At the PBE+D3(BJ) level, Na4Ga4SSe7 (space group P3m1) shows a volume of 25 Å³/atom.